Hf4S4Se3Te (#156) | rVV10 | average DOS within approximately ±0.4 eV of the Fermi level: 0.219 states/eV per atom
BaLaTe2 (R-3m), Se substituting for Te, 1 in 14 | r²SCAN (remark: doubtful) | average DOS within approximately ±0.4 eV of the Fermi level: 0.489 states/eV per atom